Simulation summary

Calculations on CuBe2GaTe4 [I-42m] with r2SCAN+rVV10 yield a shortest Be–Te distance of 2.47 Å, a shortest Cu–Te distance of 2.54 Å and a shortest Ga–Te distance of 2.61 Å.
Calculations on Mn2Tb [#63] with DFT (r2SCAN) yield a closest Mn–Mn contact distance of 2.72 Å and a shortest Tb–Mn distance of 3.14 Å.
Calculations on Bi3Mg6Sb [#36] with r2SCAN+rVV10 yield a shortest Mg–Sb distance of 2.74 Å and a shortest Mg–Bi distance of 2.86 Å.
With DFT (r2SCAN), we obtain for Al10Ru2Sc [#63] a shortest Ru–Al distance of 2.54 Å, a closest Al–Al contact distance of 2.62 Å and a shortest Sc–Al distance of 3.06 Å.
Calculations on B2 MgTm with DFT (r2SCAN) yield a shortest Tm–Mg distance of 3.25 Å.
Calculations on PtRh5 [#38] with DFT (r2SCAN) yield a closest Rh–Rh contact distance of 2.66 Å and a closest Pt–Pt contact distance of 2.71 Å.
With r2SCAN+rVV10, we obtain for CdSn2F6·6H2O [#2] a shortest O–H distance of 0.98 Å, a shortest H–F distance of 1.63 Å, a shortest Sn–F distance of 2.07 Å and a shortest Cd–O distance of 2.26 Å.
Calculations on ScSnTaO6 [P42nm] with DFT (r2SCAN) yield a shortest Ta–O distance of 1.97 Å, a shortest Sn–O distance of 2.06 Å and a shortest Sc–O distance of 2.09 Å.
With DFT (r2SCAN), we obtain for Lu2Zn17 [P63/mmc] a closest Zn–Zn contact distance of 2.49 Å and a shortest Lu–Zn distance of 3.01 Å.
With r2SCAN+rVV10, we obtain for C16H19N2Sb [#2] a shortest N–H distance of 1.01 Å, a shortest H–C distance of 1.08 Å, a shortest N–C distance of 1.38 Å, a closest C–C contact distance of 1.39 Å and a shortest N–Sb distance of 2.04 Å.
With r2SCAN+rVV10, we obtain for GaInMgTe4 [#82] a shortest Ga–Te distance of 2.63 Å, a shortest In–Te distance of 2.81 Å and a shortest Mg–Te distance of 2.81 Å.
With DFT (r2SCAN), we obtain for Sr4V2O21Se6 [#43] a shortest V–O distance of 1.63 Å, a shortest Se–O distance of 1.67 Å and a shortest Sr–O distance of 2.48 Å.
Calculations on AlCuMn [#129] with DFT (r2SCAN) yield a closest Cu–Cu contact distance of 2.49 Å, a shortest Cu–Al distance of 2.54 Å and a closest Mn–Mn contact distance of 2.59 Å.
With r2SCAN+rVV10, we obtain for Pt3PdSe8 [#166] a shortest Pd–Se distance of 2.51 Å and a shortest Pt–Se distance of 2.51 Å.
With r2SCAN+U, we obtain for MoV3K2F12 [#166] a shortest V–F distance of 2.01 Å, a shortest Mo–F distance of 2.06 Å and a shortest K–F distance of 2.71 Å.
Calculations on In12ZrLa3 [#123] with DFT (r2SCAN) yield a closest In–In contact distance of 3.18 Å, a shortest Zr–In distance of 3.18 Å and a shortest La–In distance of 3.32 Å.
Calculations on C11H9F2N3O2 [P21] with r2SCAN+rVV10 yield a shortest C–H distance of 1.08 Å, a shortest C–O distance of 1.22 Å, a closest N–N contact distance of 1.30 Å, a shortest C–N distance of 1.34 Å, a shortest C–F distance of 1.35 Å and a closest C–C contact distance of 1.38 Å.
Calculations on U3CuK2S8 [#160] with r2SCAN+rVV10 yield a shortest Cu–S distance of 2.29 Å, a shortest U–S distance of 2.63 Å and a shortest K–S distance of 3.02 Å.
With r2SCAN+rVV10, we obtain for GeAs3 [#166] a closest As–As contact distance of 2.45 Å and a shortest Ge–As distance of 2.55 Å.
Calculations on TiBaO3 [#164] with DFT (r2SCAN) yield a shortest Ti–O distance of 1.94 Å and a shortest Ba–O distance of 2.78 Å.
With r2SCAN+rVV10, we obtain for CdSr2O2I2 [#14] a shortest Cd–O distance of 2.09 Å, a shortest Sr–O distance of 2.46 Å and a shortest Cd–I distance of 3.10 Å.
Calculations on Cr5V [#65] with DFT (r2SCAN) yield a closest Cr–Cr contact distance of 2.55 Å and a shortest V–Cr distance of 2.56 Å.
Calculations on MoVSr2O6 [#123] with r2SCAN+U yield a shortest V–O distance of 1.86 Å, a shortest Mo–O distance of 1.97 Å and a shortest Sr–O distance of 2.67 Å.
Calculations on La5As4O [I4] with r2SCAN+rVV10 yield a shortest La–O distance of 2.28 Å and a shortest La–As distance of 3.01 Å.
Calculations on La2PdGe3 [Pmm2] with DFT (r2SCAN) yield a shortest Pd–Ge distance of 2.47 Å, a closest Ge–Ge contact distance of 2.50 Å, a shortest La–Ge distance of 3.23 Å and a shortest La–Pd distance of 3.24 Å.
With r2SCAN+rVV10, we obtain for Y7Cs2CBr18 [#148] a shortest Y–C distance of 2.59 Å, a shortest Y–Br distance of 2.78 Å and a shortest Cs–Br distance of 3.83 Å.
Calculations on In3CdTl2F12 [#166] with DFT (r2SCAN) yield a shortest In–F distance of 2.09 Å, a shortest Cd–F distance of 2.26 Å and a shortest Tl–F distance of 2.87 Å.
With DFT (r2SCAN), we obtain for TiPd2Pt5 [Pbam] a shortest Ti–Pt distance of 2.70 Å, a shortest Pd–Pt distance of 2.72 Å and a closest Pt–Pt contact distance of 2.74 Å.
With DFT (r2SCAN), we obtain for Aurivillius-phase Ti4Bi4CaO15 [#36] a shortest Ti–O distance of 1.76 Å, a shortest Bi–O distance of 2.19 Å and a shortest Ca–O distance of 2.37 Å.
Calculations on Ag3Ti4 [#139] with DFT (r2SCAN) yield a closest Ti–Ti contact distance of 2.79 Å and a closest Ag–Ag contact distance of 2.90 Å.
Calculations on AlMn8Ta3 [#156] with DFT (r2SCAN) yield a closest Mn–Mn contact distance of 2.36 Å, a shortest Mn–Al distance of 2.81 Å and a shortest Ta–Mn distance of 2.81 Å.
With DFT (r2SCAN), we obtain for TbB6 [#221] a closest B–B contact distance of 1.63 Å and a shortest Tb–B distance of 3.00 Å.